* anatase TiO2(001) with 7.0 HF per nm² adsorbed on the clean surface, removal of one surface atom as H2O(g), 1.28 nm² cell: r2SCAN+rVV10 (remark: not checked against measurements; a rebuilt layer, which a real surface needn't reach; an upper bound; the starting surface has a lower form) energy required for removal at the least strongly held site found, any ligands being taken from the surface 1.14 eV
* V_Ga near the interface of pseudomorphic Al0.25Ga0.75N on GaN(0001), 1.0 Å into the Al0.25Ga0.75N from interface 2, the N face, (000-1), of GaN against Al0.25Ga0.75N, at a site bonded to 4 N: DFT-HSE06 (remark: one site in one model; a broken-symmetry spin state; this method missed its lab check) U_eff (q = 0) 0.69 eV
* corundum (Al2O3), complex formed by a substitutional Zr impurity at the Al site and a substitutional Cl impurity at the O site (Zr_Al–Cl_O), charge +1, spin 1/2, about C1 symmetry, nucleus: Al with 6 O at 1.84 to 2.00 Å, 3.46 Å from the atom with the most spin: DFT-HSE06 quadrupole coupling constant CQ(²⁷Al) -4.82 MHz, quadrupole asymmetry parameter 0.41, net spin within the atom's Voronoi cell 0.005 electrons, s contribution to the site's PAW-sphere spin magnetisation 0.002 electrons, p-orbital spin population in the atom's PAW sphere 0.002 electrons, d-projected spin magnetization within the atom's PAW sphere 0.001 electrons
* Ta2N [P-31m], P migration by the interstitial mechanism, at rest P takes a site of N and pushes that atom out, in the fastest direction, within the (001) plane, under 1 bar each of PH3 and H2, as if the solution stayed dilute and no compound formed: r2SCAN + harmonic transition-state theory (remark: not checked against measurements; the lowest interstitial has a host atom off its site, which may take a high barrier to reach; in the undisturbed crystal it would dissolve less, bind to vacancies more strongly and perhaps move faster; one saddle of the network is mostly a move of host atoms, with an assumed prefactor; reaching this path from the most stable site may cost more) log10 permeability in atoms/(m·s) at 100 °C -43.5, log10 permeability in atoms/(m·s) at 400 °C -14.1, log10 permeability in atoms/(m·s) at 800 °C -0.3
* Pd2Si [P-62m], Cl migration by the interstitial mechanism, on the way Cl takes a site of Pd and pushes that atom out, in the fastest direction, nearly isotropic, under 1 bar each of HCl and H2, as if the solution stayed dilute and no compound formed: r2SCAN+rVV10 + harmonic transition-state theory on rescaled r2SCAN geometries and vibrations (remark: not checked against measurements; the whole cell distorts at a saddle, so it may depend much on the cell's size; the small cell strains the saddle, raising its energy; the barrier within one plane is at rougher settings; one hop wasn't confirmed by a DFT saddle, so a barrier may be higher; a lower path may have been missed) log10 permeability in atoms/(m·s) at 100 °C -54.7, log10 permeability in atoms/(m·s) at 400 °C -22.5, log10 permeability in atoms/(m·s) at 800 °C -7.4
* solid Sr(C17H29)2(thf) (C17H29 has SMILES CC(C)(C)c1cc(C(C)(C)C)[c-](C(C)(C)C)c1), molecular crystal, space group P21/c, 4 formula units per primitive cell, hypothetical packing copied from the Ba analogue: PBE0-D4//rev-vdW-DF2 (remark: the same calculation in rev-vdW-DF2 missed its lab check on differences between like compounds) static sublimation energy without vibrational contributions 137.4 kJ/mol, estimated sublimation enthalpy ΔH_sub at 298 K (static ΔE_sub − 2RT) 132.4 kJ/mol, van der Waals (D4) contribution to the static-lattice sublimation energy 162.4 kJ/mol
* an O vacancy with added H near the interface of Al2O3 on GaN(0001), 2.7 Å into the amorphous Al2O3 from interface 1, the Ga face, (0001), of GaN against Al2O3: DFT-HSE06 (remark: one site in one model; includes a wider rearrangement of the stack; a lower structure may be missing; not checked against measurements) energy gained by binding H, relative to interstitial H 5.1 Å into a-Al2O3, for EF at the GaN conduction-band edge 0.26 eV
* clean (010)-oriented α-MoO3 slab, ligand transfer O* + SOBr2 → O-SOBr* + Br*, which hands Br to a top Mo atom (originally bonded to 6 O), 1.29 nm² cell: rev-vdW-DF2//r2SCAN+rVV10 (remark: not checked against measurements; a higher saddle may lie on the way; a lower path may exist; the slab may be too thin) Ea from the adsorbed state 1.61 eV, transition-state energy relative to the separated reactants 1.31 eV, reverse reaction barrier 0.12 eV, Ea,overall (largest rise from any state to a later one) 1.61 eV
* in-plane H diffusion along the coincidence interface between Cu(111) and Si-terminated 3C-SiC(111), matched at 13:9 surface cells, rotated by 13.9°, SiC strained by -1.4% and -1.4%: DFT-r2SCAN (remark: this method missed its lab check; an idealized interface) Q = E_f + Em along [-101] (E_f = 0 if no defect must form) 0.39 eV, Q = E_f + Em along [1-21] (E_f = 0 if no defect must form) 0.39 eV, change in diffusion activation energy from bulk to boundary (direction of lowest activation energy) 0.03 eV, Qgb,min − Q_bulk + E_seg -0.12 eV
* the aqueous oxidation of the Ge-H bond of Ge(GeH3)F2-H (a cluster model of germanium) by peracetic acid, 3 further explicit waters, etchant at 1 mol/L, multistep oxidation: ωB97M-V/C-PCM//B3LYP-D4 (remark: this method missed its lab check) Gibbs free energy of the reactant complex relative to the separated reactants at 25 °C 23.4 kJ/mol, G(adduct intermediate) − G(separated reactants) at 25 °C 50.5 kJ/mol, free energy of the product complex with respect to the isolated reactants at 25 °C -355.5 kJ/mol
* uncovered (111) face of copper, surface Cu atom (bonded to H and 9 Cu, and to Si of the adsorbate; 0.1 Å above the adsorbate-free surface's top heavy atom) beside reacted SiH3(OH) (split into H3OSi (on Cu) and H (on Cu)), coverage 1.14 per nm²: PBEsol ΔSCF on r2SCAN+rVV10 geometries (remark: its lab check passed, but had no case like this; other products may be lower) Cu 2p3/2 BE (vs. EF, one-point calibration to experiment) 933.02 eV, ΔEB(Cu 2p3/2) relative to the substrate line 0.21 eV
* amorphous InGaZnO4 with 6.9 OH per nm², band of the symmetric N-C stretch of CH2 bonded to C and N (mixed with the C-C stretch of CH3 bonded to C; rock of CH3 bonded to C; the higher in wavenumber of 2 such; one mode per cell) at the reacting site before the step O-H* + O-SiH2(NEt2)* → (O)2SiH2* + HNEt2 (earlier: SiH2(NEt2)2 binds at O-H and loses NEt2 as HNEt2), 1.2 nm² cell: DFT-PBEsol (remark: one small patch, and a learned potential made the glass) mean bond length ⟨r⟩ of the stretching bonds 1.470 Å
* rutile GeO2, Mo interstitial migration, path: the lowest for long-range travel along one line, charge +2: DFT-HSE06 (remark: a rival form or path lies close; not checked against measurements) migration volume (positive if pressure raises the barrier) -4.0 Å^3
* Mg in bcc W at the Σ = 3 symmetric tilt boundary, GB plane (111), rotation axis [1-10], one solute atom per 0.70 nm²: RPBE (remark: only its sign in r2SCAN was checked against measurements) Rice-Wang ΔW_sep per solute, most favorable free-surface site on either side of the fracture (< 0 embrittling) -1.44 eV
* hydroxylated monoclinic ZrO2(-111), with 4.5 bridging OH per nm², S atom (bonded to 3 O and C) of intact adsorbed MeSO3H, coverage 0.75 per nm²: r2SCAN+rVV10 (remark: at best metastable, as a reacted form is lower; a bond of the surface opens) smallest bonded S–O distance 1.43 Å, longest S–O bond length 1.54 Å, S–C bond length 1.75 Å, vertical position with respect to the top non-H surface atom prior to adsorption 2.1 Å
* a Ge vacancy near the interface of Al2O3 on Ge(001), 0.6 Å into the Ge from interface 1, the upper (001) face of Ge against Al2O3, at a site bonded to 2 Ge + 2 O, Fermi level at the VBM of Ge, against Ge: DFT-r2SCAN (remark: one site in one model; includes a wider rearrangement of the stack; not converged with the cell's size; not checked against measurements) formation energy (q = -2) 1.68 eV
* first intermediate in the aqueous cleavage of the Si-Si bond of SiHF2-SiH3 (a cluster model of silicon) by water (helped by NH3), 3 further explicit waters, etchant at 1 mol/L, associative path; at this point: adduct: B3LYP-D4/C-PCM Si–Si distance to the leaving group 2.360 Å, silicon–oxygen distance in the new bond 1.697 Å, entering group–reaction centre–leaving group bond angle 121 deg
* reaction Al(CH3CH(CH2)CH3)3* → Al(CH3CH(CH2)CH3)2* + CH3CH(CH2)CH3* on Al/Ni-terminated NiAl(110) precovered with 1.8 dmap per nm², 1.64 nm² cell, dmap: 1-dimethylamino-2-propoxide: optB88-vdW//rev-vdW-DF2 (remark: the same calculation in rev-vdW-DF2 missed its lab check on clean surfaces' barriers; the layer rearranges into a higher form than its reference, and a lower one may exist; the search may have missed a lower arrangement of the layer; it binds differently on the clean surface) coverage-induced shift of the transition-state energy from its clean-surface value, both relative to the gas phase 0.82 eV
* amorphous C96H54 (a-C:H, [H] = 36 at.%), reaction C=C + NH3 → C(NH2)-CH of one molecule with one C=C bond, at one 1.35 Å bond picked for a low transition state and for a low product, with the attacked C bonded to 1 H and 2 C, and the double bond's other C to 1 H and 2 C at angles of 118° and 126° to the bond, with the molecule beside it, before it reacts: r2SCAN+rVV10 (remark: the glass is a bond-switching model) distance from the attacked C to the double bond's other C 1.35 Å, internuclear distance r between the attacked carbon and the nitrogen of the attacking molecule 3.52 Å, distance d(N–H) between the molecule's N and the H being transferred 1.02 Å, distance from the double bond's other C to the transferred H 3.33 Å
* Sr interstitial in a-SiBCN with 8% H, Fermi level at mid-gap: DD-PBE0 on r2SCAN geometries (remark: not checked against measurements; the glass is a bond-switching model; no lower charge was tried; the guest binds to a flaw of the glass in some cells) most stable charge state 0.00 e
* In substituting for Hf near the a-HfO2/a-InGa3Zn2O8 interface, 0.4 Å into the amorphous HfO2 from interface 1, at a site bonded to 6 O: DFT-HSE06 (remark: one site in one model; shallow levels aren't counted) stable charge state at the VBM of amorphous InGa3Zn2O8 1 e, stable charge q with the Fermi energy at the amorphous InGa3Zn2O8 conduction-band edge -1 e
* GaN, complex formed by a Ga-site vacancy and a substitutional In impurity at the Ga site (V_Ga–In_Ga), charge -3, atom: Ga with 4 N at 1.84 to 1.99 Å, 3.1 Å from the defect: r2SCAN ΔSCF (remark: such values missed their lab check, which had only other elements) ΔEB(Ga 2p) relative to the perfect crystal -1.47 eV, initial-state Ga 2p binding-energy shift with respect to the pristine crystal -1.44 eV, screening contribution to the Ga 2p binding-energy shift with respect to the pristine crystal -0.03 eV
* p(2×2)-O/Ir(111) (0.25 ML, fcc hollow), surface O atom (bonded to Ir, and to S of the adsorbate; 0.9 Å above the adsorbate-free surface's top heavy atom) beside reacted SOCl2 (split into ClOS (on Ir and O) and Cl (on Ir)), coverage 0.98 per nm²: r2SCAN ΔSCF on r2SCAN+rVV10 geometries (remark: other products may be lower) O 1s BE (vs. EF, one-point calibration to experiment) 530.82 eV
* short-circuited W(110)/HfO2(001)/W(110) capacitor with a polar Pca2_1 film, 8 cation planes thick, bcc W strained to fit the film, abrupt single-domain model, polarization counted from cubic fluorite, with 1/2 O added and 1/2 H added for each outermost cation at its top interface, polarized toward the top interface: LDA on r2SCAN+rVV10 geometries (remark: not checked against measurements; includes any change in the interface's reconstruction) interface hydroxylation energy per OH relative to the stoichiometric interface, from O2 and H2 at 0 K, uncorrected -4.99 eV per OH added